Simulation summary

Task: estimate the HSE result for a neutral Ru vacancy (next to 6 Hf and 2 Zr) in Hf3ZrRu4 in Pmmm (32-atom cell).
Answer: DOS within ~0.4 eV of EF 0.213 states/eV per atom

Task: estimate the r²SCAN result for Mn2FeCo2Ni7 in P4mm, tetragonal.
Answer: DOS within ~0.4 eV of EF 0.687 states/eV per atom, spin polarisation near the Fermi level -46.78 % and maximum local spin moment 3.618 Bohr magnetons

Task: estimate the HSEsol result for a neutral Cu monovacancy (VCu) in Sc2CuGa2 in C2/m, monoclinic (30 atoms/cell).
Answer: DOS within ~0.4 eV of EF 0.474 states/eV per atom

Q: What does SG4 give for a neutral Sn antisite on the Mg site (SnMg) (next to 1 Ga, 10 Mg and 1 Sn) in Mg14GaSn in P-6m2, hexagonal (32 atoms/cell)?
A: The DOS within ~0.4 eV of EF is 0.413 states/eV per atom.

Task: estimate the r2SCAN+SOC result for a neutral Cl monovacancy (VCl) (site 2 of 3) in Ru2Cl5I in Amm2, orthorhombic (32 atoms/cell).
Answer: DOS within ~0.4 eV of EF 0.660 states/eV per atom

Task: estimate the optB86b-vdW result for a neutral Cu vacancy (next to 12 Cu) in AgCu3 in P4/mmm (32-atom cell).
Answer: DOS within ~0.4 eV of EF 0.291 states/eV per atom

Q: What does rev-vdW-DF2 give for a Br atom occupying a S lattice site (BrS) (site 6 of 7) in NbW3S7Se in P3m1, trigonal (substitution level 1/21)?
A: The DOS within ~0.4 eV of EF is 0.296 states/eV per atom.

Q: What does MS-PBEl give for a neutral C self-interstitial (C_i) in LaAl2C2 in P-3m1, trigonal (30 atoms/cell)?
A: The DOS within ~0.4 eV of EF is 0.197 states/eV per atom.

Task: estimate the GGA-PBEsol result for Pb substituting for Hf (14-fold site) in Hf3AlN in Cmcm (1 in 18).
Answer: DOS within ~0.4 eV of EF 0.533 states/eV per atom

Task: estimate the HISS result for a neutral Ge monovacancy (VGe) (next to 2 Co, 2 Ge, 2 Ni and 5 Si) in Co2Ni2Si3Ge5 in Cm, monoclinic (36 atoms/cell).
Answer: DOS within ~0.4 eV of EF 0.212 states/eV per atom

Q: What does GGA-PBEsol give for a Ta atom occupying a Mo lattice site (TaMo) in TiWMo2Co12 in P-6m2, hexagonal (substitution level 1/6)?
A: The DOS within ~0.4 eV of EF is 0.950 states/eV per atom.

Q: What does r2SCAN+SOC give for Ca8PtIn2 in C2/m?
A: The DOS within ~0.4 eV of EF is 0.671 states/eV per atom.

Task: estimate the optB86b-vdW result for AgNi5Te8 in I-4m2.
Answer: DOS within ~0.4 eV of EF 0.656 states/eV per atom

Task: estimate the vdW-DF-C09 result for a neutral O interstitial (O_i) in MnNi6Zn in P-6m2, hexagonal (24 atoms/cell).
Answer: DOS within ~0.4 eV of EF 1.133 states/eV per atom, spin polarisation near the Fermi level -4.91 %, net spin magnetic moment per cell 15.07 Bohr magnetons and maximum local spin moment 2.878 Bohr magnetons

Q: What does rMGGAC give for a Hf atom occupying a La lattice site (HfLa) (site 2 of 5) in MgLa12In3 in P4/mmm, tetragonal (with 8.33% hafnium)?
A: The DOS within ~0.4 eV of EF is 1.200 states/eV per atom.

Task: estimate the GGA-PBEsol result for Gd2Pd4SiGe3 in Amm2, orthorhombic.
Answer: DOS within ~0.4 eV of EF 0.691 states/eV per atom, spin polarisation near the Fermi level -26.69 %, G_Hill 44.25 GPa, Young's modulus E in the Hill approximation 118.9 GPa, maximum zone-centre vibrational frequency of the computational cell 357.3 cm⁻¹ and maximum local spin moment 7.007 Bohr magnetons

Q: What does TM give for a neutral H interstitial (H_i) in YAlSn2 in P4/mmm, tetragonal (32 atoms/cell)?
A: The DOS within ~0.4 eV of EF is 0.446 states/eV per atom.

Q: What does vdW-DF-cx give for Mn5Fe in P1?
A: The DOS within ~0.4 eV of EF is 1.298 states/eV per atom.

Q: What does r2SCAN+D3(BJ)-ATM give for a neutral Sn monovacancy (VSn) (10-fold site) in ZrTi6Sn4 in R-3m, rhombohedral (33 atoms/cell)?
A: The DOS within ~0.4 eV of EF is 1.007 states/eV per atom.

Q: What does DFT-LDA give for a Ga atom occupying a Zn lattice site (Ga_Zn) (next to 12 Zn) in VZn7 in Fm-3m, cubic (substitution level 1/28)?
A: The DOS within ~0.4 eV of EF is 0.493 states/eV per atom and the maximum local spin moment is 0.000 Bohr magnetons.

Q: What does rSCAN give for Hf2Ti3CN4 in I4mm, tetragonal?
A: The DOS within ~0.4 eV of EF is 0.360 states/eV per atom.

Q: What does HSE06+D3(BJ) give for a Lu atom occupying a Ti lattice site (LuTi) in 1T-TiSe2 in P-3m1, trigonal (with 11.1% lutetium)?
A: The DOS within ~0.4 eV of EF is 0.142 states/eV per atom.

Q: What does GGA-PBEsol give for a Cl atom occupying a Te lattice site (ClTe) in Y6FeTe2 in P-62m, hexagonal (substitution level 1/6)?
A: The DOS within ~0.4 eV of EF is 1.050 states/eV per atom, the spin polarisation near the Fermi level is -0.87 %, the net spin magnetic moment per cell is 1.253 Bohr magnetons and the maximum local spin moment is 0.944 Bohr magnetons.

Task: estimate the r²SCAN result for an In atom occupying an Al lattice site (InAl) (site 2 of 3) in RuCo2Ni3Al6 in P2/m, monoclinic (with 16.7% indium).
Answer: DOS within ~0.4 eV of EF 0.366 states/eV per atom, spin polarisation near the Fermi level 14.78 %, net spin magnetic moment per cell 1.197 Bohr magnetons and maximum local spin moment 0.772 Bohr magnetons

Task: estimate the GGA-PBEsol result for a Bi atom occupying a Ta lattice site (BiTa) in ZrTi2TaN4 in P2/m, monoclinic (substitution level 1/4).
Answer: DOS within ~0.4 eV of EF 0.396 states/eV per atom

Q: What does GGA-PBEsol give for a neutral La antisite on the Ga site (LaGa) (next to 7 Ga, 1 La and 6 Zn) in LaZn5Ga7 in C2, monoclinic (26 atoms/cell)?
A: The DOS within ~0.4 eV of EF is 0.388 states/eV per atom.

Q: What does r2SCAN+D3(BJ) give for Ti2Mo2S5Se3 in P3m1?
A: The DOS within ~0.4 eV of EF is 0.251 states/eV per atom.

Task: estimate the r²SCAN result for a Co atom occupying a Pt lattice site (CoPt) (10-fold site) in MoPt2Si3 in Pmc21, orthorhombic (substitution level 1/8).
Answer: DOS within ~0.4 eV of EF 0.197 states/eV per atom

Task: estimate the rSCAN result for a Pt atom occupying a Rh lattice site (PtRh) (next to 12 Rh) in RuRh in P-3m1, trigonal (with 25% platinum).
Answer: DOS within ~0.4 eV of EF 1.185 states/eV per atom

Q: What does r2SCAN+rVV10 give for Ti4AlN2O in Amm2, orthorhombic?
A: The DOS within ~0.4 eV of EF is 0.456 states/eV per atom.

Q: What does GGA-PBEsol give for a Sn atom occupying an Al lattice site (SnAl) in Au5Al2 in P-1, triclinic (substitution level 1/8)?
A: The DOS within ~0.4 eV of EF is 0.264 states/eV per atom.

Q: What does GGA-PBEsol give for Si substituting for Ge (9-fold site) in CuCo2Ge2 in P2/c (1 in 12) (remark: doubtful: it relaxed to a cell whose proportions differ from the given one's by over 8%)?
A: The DOS within ~0.4 eV of EF is 0.599 states/eV per atom, the spin polarisation near the Fermi level is -4.14 %, the net spin magnetic moment per cell is 2.399 Bohr magnetons and the maximum local spin moment is 0.280 Bohr magnetons.